{"compound": "wurtzite AlN", "space_group": "P63mc", "system": "Ge on Al's site, charge -1, no free-carrier scattering, 1e20 defects/cm³, averaged over directions", "method": "r2SCAN + T-matrix and Boltzmann transport", "remark": "this method missed its lab check on dopants that give free carriers", "κ_L (300 K, defect mass perturbation only) [W/(m·K)]": 188}
{"compound": "4H-SiC", "system": "zinc on the carbon site (Zn_{C}), 4H structure, h site of the C sublattice, defect charge -1, 1 unpaired e⁻, scattering by free carriers omitted, mean over directions", "method": "HSE06 (partly with r2SCAN force constants) + T-matrix and Boltzmann transport", "remark": "the same calculation in r2SCAN missed its lab check on dopants that give free carriers; the defect's scattering is probably a little low; leaves out scattering by the defect's spin or reorientation; rough, as it's largely extrapolated to long waves; rough, as its electronic state depends on the k-points", "phonon heat conductivity for 1 × 10²¹ defects per cubic centimeter at 300 K [W/(m·K)]": 31.8}
{"compound": "zinc-blende AlP", "space_group": "F-43m, cubic", "system": "hydrogen on the phosphorus site (H_{P}), q = +2, H relaxed off-site, no electron–phonon scattering", "method": "HSE06 (partly with r2SCAN force constants) + T-matrix and Boltzmann transport", "remark": "the same calculation in r2SCAN missed its lab check on dopants that give free carriers; the defect's scattering is probably a little low", "lattice thermal conductivity (LTC) with 1 × 10^17 defects/cm^3 at T = 300 K [W/(m·K)]": 105, "lattice thermal conductivity (LTC) with 1 × 10^18 defects/cm^3 at T = 300 K [W/(m·K)]": 102, "phononic thermal conductivity at 300 K with 1 × 10¹⁹ defects per cubic centimetre [W/(m·K)]": 84.1, "κ_ph (T = 300 K, N_def = 1 × 10²⁰ cm⁻³) [W/(m·K)]": 39.7, "phonon heat conductivity for 1 × 10²¹ defects per cubic centimeter at 300 K [W/(m·K)]": 13.1}
{"compound": "zinc-blende GaSb", "space_group": "F-43m, cubic", "system": "tin on the gallium site (Sn_{Ga}), [defect] = 1×10²⁰ cm⁻³, q = +1, ignoring scattering from mobile carriers", "method": "r2SCAN + T-matrix and Boltzmann transport", "remark": "this method missed its lab check on dopants that give free carriers", "κ_L (300 K, defect mass perturbation only) [W/(m·K)]": 30.9}
{"compound": "bixbyite In2O3", "space_group": "Ia-3, cubic", "system": "magnesium on the indium site (Mg_{In}), In position of site symmetry C2, defect charge +1, defect density 1E20/cm³, electron-phonon scattering not included", "method": "HSE06 (partly with r2SCAN force constants) + T-matrix and Boltzmann transport", "remark": "the same calculation in r2SCAN missed its lab check on dopants that give free carriers", "κ_L (300 K, defect mass perturbation only) [W/(m·K)]": 12.3}
{"compound": "corundum (Al2O3)", "system": "iron on the aluminum site (Fe_{Al}), orientation-averaged, defect charge +2, spin moment 3 μ_B, concentration 1·10²⁰ cm⁻³, neglecting scattering by free electrons and holes", "method": "r2SCAN + T-matrix and Boltzmann transport", "remark": "this method missed its lab check on dopants that give free carriers; the defect's scattering is probably a little low; leaves out scattering by the defect's spin or reorientation", "κ_L (300 K, boundary MFP 20 nm) [W/(m·K)]": 11.5, "κ_L (300 K, boundary MFP 100 nm) [W/(m·K)]": 18.8, "κ_L (300 K, boundary MFP 1000 nm) [W/(m·K)]": 28.0}
{"compound": "zinc-blende GaAs", "space_group": "F-43m", "system": "Bi on Ga's site, neutral, 1e20 defects/cm³", "method": "r2SCAN + T-matrix and Boltzmann transport", "remark": "this method missed its lab check", "κ_L (300 K, defect mass perturbation only) [W/(m·K)]": 24.8, "lattice thermal conductivity at 300 K with defect scattering from force-constant changes only [W/(m·K)]": 21.3}
{"compound": "β-Si3N4", "space_group": "P6_3/m, hexagonal", "system": "lanthanum on the silicon site (La_{Si}), charge state -1, off-site La (interstitial–vacancy-like), free-carrier scattering neglected, defect concentration 1×10²⁰ cm⁻³, directionally averaged", "method": "r2SCAN + T-matrix and Boltzmann transport", "remark": "this method missed its lab check on dopants that give free carriers; the defect's scattering is probably a little low; this method makes the pure crystal's conductivity far too high", "κ_L (300 K, boundary MFP 20 nm) [W/(m·K)]": 14.9, "κ_L (300 K, boundary MFP 100 nm) [W/(m·K)]": 25.2, "κ_L (300 K, boundary MFP 1000 nm) [W/(m·K)]": 36.6}
{"compound": "alpha-Ga2O3", "system": "yttrium on the gallium site (Y_{Ga}), uncharged defects at 1E20/cm3, mean over crystal directions", "method": "PBEsol (partly with r2SCAN force constants) + T-matrix and Boltzmann transport", "remark": "the same calculation in r2SCAN missed its lab check", "κ_L (300 K, defect mass perturbation only) [W/(m·K)]": 15.2, "lattice thermal conductivity at 300 K with defect scattering from force-constant changes only [W/(m·K)]": 13.7}
{"compound": "ZB InP", "system": "fluorine on the phosphorus site (F_{P}), neutral, off-site F, vacancy–interstitial-like, defect concentration 1×10²⁰ cm⁻³", "method": "PBEsol (partly with r2SCAN force constants) + T-matrix and Boltzmann transport", "remark": "the same calculation in r2SCAN missed its lab check; rough, as an atom is too loosely held to be harmonic", "κ_L (300 K, defect mass perturbation only) [W/(m·K)]": 49.9, "lattice thermal conductivity at 300 K with defect scattering from force-constant changes only [W/(m·K)]": 12.0}
{"compound": "zinc-blende BP", "space_group": "F-43m", "system": "interstitial Li, charge +1, no free-carrier scattering", "method": "r2SCAN + T-matrix and Boltzmann transport", "remark": "this method missed its lab check on dopants that give free carriers", "lattice thermal conductivity (LTC) with 1 × 10^17 defects/cm^3 at T = 300 K [W/(m·K)]": 473, "lattice thermal conductivity (LTC) with 1 × 10^18 defects/cm^3 at T = 300 K [W/(m·K)]": 471, "phononic thermal conductivity at 300 K with 1 × 10¹⁹ defects per cubic centimetre [W/(m·K)]": 456, "κ_ph (T = 300 K, N_def = 1 × 10²⁰ cm⁻³) [W/(m·K)]": 370, "phonon heat conductivity for 1 × 10²¹ defects per cubic centimeter at 300 K [W/(m·K)]": 201}
{"compound": "MgO", "space_group": "Fm-3m", "system": "interstitial C, neutral, 2 unpaired electrons, 1e20 defects/cm³", "method": "PBEsol (partly with r2SCAN force constants) + T-matrix and Boltzmann transport", "remark": "the same calculation in r2SCAN missed its lab check; leaves out scattering by the defect's spin or reorientation", "LTC at 300 K with the defect modelled as massless and altering only the interatomic force constants [W/(m·K)]": 38.4}
{"compound": "monoclinic HfO2", "space_group": "P21/c", "system": "Mo on Hf's site, charge +2, no free-carrier scattering, averaged over directions", "method": "r2SCAN + T-matrix and Boltzmann transport", "remark": "this method missed its lab check on dopants that give free carriers; the defect's scattering is probably a little low; the host's anharmonic force constants fit less well than usual", "lattice thermal conductivity (LTC) with 1 × 10^17 defects/cm^3 at T = 300 K [W/(m·K)]": 13.0, "lattice thermal conductivity (LTC) with 1 × 10^18 defects/cm^3 at T = 300 K [W/(m·K)]": 13.0, "phononic thermal conductivity at 300 K with 1 × 10¹⁹ defects per cubic centimetre [W/(m·K)]": 12.9, "κ_ph (T = 300 K, N_def = 1 × 10²⁰ cm⁻³) [W/(m·K)]": 11.7, "phonon heat conductivity for 1 × 10²¹ defects per cubic centimeter at 300 K [W/(m·K)]": 7.45}
{"compound": "diamond (C)", "system": "substitutional fluorine (F_{C}), [defect] = 1×10²⁰ cm⁻³, q = +1, ignoring scattering from mobile carriers", "method": "PBEsol (partly with r2SCAN force constants) + T-matrix and Boltzmann transport", "remark": "the same calculation in r2SCAN missed its lab check on dopants that give free carriers; from a small supercell, whose images affect the defect strongly", "κ_L (300 K, boundary MFP 20 nm) [W/(m·K)]": 65.4, "κ_L (300 K, boundary MFP 100 nm) [W/(m·K)]": 179, "κ_L (300 K, boundary MFP 1000 nm) [W/(m·K)]": 354}
{"compound": "ZnInGaO4", "space_group": "R3m, rhombohedral", "system": "vanadium on the gallium site, ordered structure, charge state +2, phonon-carrier scattering neglected, defect concentration 1×10²⁰ cm⁻³, directionally averaged", "method": "r2SCAN + T-matrix and Boltzmann transport", "remark": "this method missed its lab check on dopants that give free carriers; the defect's scattering is probably a little low; the real, disordered material conducts heat much less well", "κ_L (300 K, boundary MFP 20 nm) [W/(m·K)]": 5.22, "κ_L (300 K, boundary MFP 100 nm) [W/(m·K)]": 9.29, "κ_L (300 K, boundary MFP 1000 nm) [W/(m·K)]": 15.9}
{"compound": "cubic GaP", "system": "silicon on the phosphorus site (Si_{P}), [defect] = 1×10²⁰ cm⁻³, q = -1, ignoring scattering from mobile carriers", "method": "HSE06 (partly with r2SCAN force constants) + T-matrix and Boltzmann transport", "remark": "the same calculation in r2SCAN missed its lab check on dopants that give free carriers", "κ_L (300 K, defect mass perturbation only) [W/(m·K)]": 114}
{"compound": "BN", "space_group": "F-43m, cubic", "system": "phosphorus on the nitrogen site (P_{N}), zero net charge", "method": "PBEsol (partly with r2SCAN force constants) + T-matrix and Boltzmann transport", "remark": "the same calculation in r2SCAN missed its lab check", "lattice thermal conductivity (LTC) with 1 × 10^17 defects/cm^3 at T = 300 K [W/(m·K)]": 868, "lattice thermal conductivity (LTC) with 1 × 10^18 defects/cm^3 at T = 300 K [W/(m·K)]": 857, "phononic thermal conductivity at 300 K with 1 × 10¹⁹ defects per cubic centimetre [W/(m·K)]": 782, "κ_ph (T = 300 K, N_def = 1 × 10²⁰ cm⁻³) [W/(m·K)]": 529, "phonon heat conductivity for 1 × 10²¹ defects per cubic centimeter at 300 K [W/(m·K)]": 247}
{"compound": "alpha-Ge", "system": "substitutional tungsten (W_{Ge}), defect conc. 1E20/cm³, zero charge, 2 unpaired e⁻", "method": "r2SCAN + T-matrix and Boltzmann transport", "remark": "this method missed its lab check; leaves out scattering by the defect's spin or reorientation", "κ_L (300 K, boundary MFP 20 nm) [W/(m·K)]": 6.67, "κ_L (300 K, boundary MFP 100 nm) [W/(m·K)]": 12.5, "κ_L (300 K, boundary MFP 1000 nm) [W/(m·K)]": 20.5}
{"compound": "Si-I", "system": "substitutional carbon (C_{Si}), zero net charge", "method": "r2SCAN + T-matrix and Boltzmann transport", "remark": "this method missed its lab check", "lattice thermal conductivity (LTC) with 1 × 10^17 defects/cm^3 at T = 300 K [W/(m·K)]": 165, "lattice thermal conductivity (LTC) with 1 × 10^18 defects/cm^3 at T = 300 K [W/(m·K)]": 164, "phononic thermal conductivity at 300 K with 1 × 10¹⁹ defects per cubic centimetre [W/(m·K)]": 156, "κ_ph (T = 300 K, N_def = 1 × 10²⁰ cm⁻³) [W/(m·K)]": 120, "phonon heat conductivity for 1 × 10²¹ defects per cubic centimeter at 300 K [W/(m·K)]": 67.4}
{"compound": "zinc-blende AlAs", "space_group": "F-43m, cubic", "system": "tantalum on the aluminum site (Ta_{Al}), charge q = 0, 2S = 2", "method": "PBEsol (partly with r2SCAN force constants) + T-matrix and Boltzmann transport", "remark": "the same calculation in r2SCAN missed its lab check; leaves out scattering by the defect's spin or reorientation", "lattice thermal conductivity (LTC) with 1 × 10^17 defects/cm^3 at T = 300 K [W/(m·K)]": 69.9, "lattice thermal conductivity (LTC) with 1 × 10^18 defects/cm^3 at T = 300 K [W/(m·K)]": 65.8, "phononic thermal conductivity at 300 K with 1 × 10¹⁹ defects per cubic centimetre [W/(m·K)]": 50.5, "κ_ph (T = 300 K, N_def = 1 × 10²⁰ cm⁻³) [W/(m·K)]": 24.9, "phonon heat conductivity for 1 × 10²¹ defects per cubic centimeter at 300 K [W/(m·K)]": 8.40}
{"compound": "wurtzite ZnO", "space_group": "P63mc", "system": "Sc on Zn's site, charge +1, no free-carrier scattering, 1e20 defects/cm³", "method": "HSE06 (partly with r2SCAN force constants) + T-matrix and Boltzmann transport", "remark": "the same calculation in r2SCAN missed its lab check on dopants that give free carriers; the defect's scattering is probably a little low", "lattice thermal conductivity perpendicular to the c axis at 300 K [W/(m·K)]": 48.0, "lattice contribution to the thermal conductivity in the c direction at 300 K [W/(m·K)]": 46.2}
{"compound": "wurtzite GaN", "space_group": "P63mc", "system": "F on N's site, neutral, F relaxed off the site, like an interstitial beside a vacancy, 1e20 defects/cm³", "method": "PBEsol (partly with r2SCAN force constants) + T-matrix and Boltzmann transport", "remark": "the same calculation in r2SCAN missed its lab check", "lattice thermal conductivity perpendicular to the c axis at 300 K [W/(m·K)]": 76.6, "lattice contribution to the thermal conductivity in the c direction at 300 K [W/(m·K)]": 75.7}
{"compound": "wurtzite BeO", "space_group": "P6_3mc, hexagonal", "system": "hydrogen on the oxygen site (H_{O}), [defect] = 1×10²⁰ cm⁻³, q = +1, ignoring scattering from mobile carriers", "method": "PBEsol (partly with r2SCAN force constants) + T-matrix and Boltzmann transport", "remark": "the same calculation in r2SCAN missed its lab check on dopants that give free carriers; the defect's scattering is probably a little low", "lattice thermal conductivity perpendicular to the c axis at 300 K [W/(m·K)]": 204, "lattice contribution to the thermal conductivity in the c direction at 300 K [W/(m·K)]": 206}